Simulation summary

Ca2NCl (R-3m) / LDA (VWN) / electron band mass 0.57 m_0
rhombohedral YAgSe2 (R-3m, No. 166) / r2SCAN / electron band mass 0.81 m_0
C4H4Cl2HgN2O (P21/c), at 4.5 GPa / r2SCAN+D3(BJ) / electron band mass 1.53 m_0
trigonal HgMg2S3 (P3m1, No. 156) / PBEsol / electron band mass 0.15 m_0